Computed values

When Fe3Au8 (space group C2/m) (spins alternating (010) planes) is calculated with r²SCAN+rVV10, the magnetic moment is 0.00 μB/atom.
When CaTiP2O8 (space group C2/m, monoclinic) ((100) biaxial strain, ε = +3.6%) is calculated with SevenNet-l3i5 (machine-learned potential), the energy relative to the unstrained cell is 16.08 meV/atom and the mean in-plane stress, positive in tension is 5.236 GPa.
We ran LDA on SrMoFeP2 (space group I-4m2, tetragonal) (parallel spins) and found that its volume is 17.2 Å³/atom.
When Ag6AsPO8 (space group R3, rhombohedral) ((10-10) biaxial strain, ε = -4.5%) is calculated with HSE, the calculated smallest direct gap is 1.655 eV.
When YWAs3 (space group P21/m, monoclinic) ((001) biaxial strain, ε = -1%) is calculated with r²SCAN, the reflectance at 589 nm is 37.85 %, the refractive index at 589 nm is 2.629, the extinction coefficient at 589 nm is 1.937, the refractive index at 193 nm is 1.534 and the extinction coefficient at 193 nm is 1.653.
When SrAg4Ge3 (space group P4/mmm, tetragonal) is calculated with HSE, the volume is 20.9 Å³/atom.
We ran r²SCAN+D3(BJ) on ordered W0.5Mo0.5S0.5Se1.5 (space group Pm, monoclinic) (-0.8% axial strain in the [010] direction) (remark: doubtful) and found that its electron effective mass is 0.63 m_e.
We ran SCAN on ordered AgBS1.5Se0.5 (space group P1, triclinic) (ordered P1 structure with 42% unlike-atom pairs) (remark: doubtful: it includes the strain energy of another functional's geometry) and found that its energy relative to the C2 order with 46% unlike pairs is 2.572 meV/atom.
When In5NPSb3 (space group Cm) is calculated with SevenNet-l3i5 (machine-learned potential), the bulk modulus is 41 GPa.
We ran rVV10+U on potassium uranate (space group I4/mmm, tetragonal) and found that its electron effective mass is 2.14 m_e.
We ran SevenNet-l3i5 (machine-learned potential) on La2BiAsO4Te2 (space group Amm2) and found that its volume is 20.8 Å³/atom.
When VAu5As (space group P4/mmm, tetragonal) (at the lattice parameters of VPd5As) is calculated with HSE, the density of states within about 0.2 eV of the Fermi level is 0.356 states/eV per atom, the spin polarisation near the Fermi level is 10.79 % and the largest spin moment on one atom is 2.526 μB.
We ran GGA-PBEsol on Sr3MoO6 (space group C2/m, monoclinic) (-0.75% axial strain in the [010] direction) and found that its calculated smallest direct gap is 2.435 eV.
We ran mTASK on K4BeAsP (space group R3m, rhombohedral) and found that its calculated smallest direct gap is 3.984 eV.
When ordered MgCu2Si0.5Ge0.5S3Se (space group Cm, monoclinic) (at 20 GPa) is calculated with DSH, the calculated band gap is 2.15 eV.
We ran N12 on Pb2ZnSnTe4 (space group P2/m, monoclinic) (at the lattice parameters of Pb2CdSnTe4) and found that its density of states within about 0.2 eV of the Fermi level is 0.157 states/eV per atom.
When Na2TlNbO4 (space group I-42m, tetragonal) (+2% (110) biaxial strain, out-of-plane dimension fixed) is calculated with mTASK, the electron effective mass is 0.77 m_e.
When Zn3P2O8 (space group P-1, triclinic) (-0.75% axial strain in the [010] direction) is calculated with r²SCAN, the hole mass (harmonic mean over directions) is 1.714 m_e, the energy relative to the unstrained cell is 0.151 meV/atom and the uniaxial stress, positive in tension is -0.567 GPa.
We ran LDA on VN2S6 (space group R3, rhombohedral) and found that its density of states within about 0.2 eV of the Fermi level is 0.419 states/eV per atom.
We ran r²SCAN on Mg2ZrTaN4 (space group Imma, orthorhombic) (ordered Imma structure with 46% unlike-atom pairs) and found that its density of states within about 0.4 eV of the Fermi level is 0.207 states/eV per atom and its energy relative to the P2/m order is -5.637 meV/atom.
When ordered Ga0.5Al0.5Se0.875S0.125 (space group P3m1, trigonal) ((0001) biaxial strain, ε = +3%) is calculated with r²SCAN+D3(BJ), the calculated smallest direct gap is 0.790 eV.
We ran PET-OMat-S (machine-learned potential) on ScMnIr (space group Imma, orthorhombic) (remark: doubtful: it relaxed to a cell whose proportions differ from the given one's by over 8%) and found that its formation energy is -0.63 eV/atom.
We ran GGA-PBEsol on ScHf2Fe9 (space group R-3m, rhombohedral) and found that its formation energy is -0.25 eV/atom.
We ran SOGGA11 on CrPt4Zn (space group P4/mmm) (remark: not the ground state) and found that its formation energy is -0.33 eV/atom.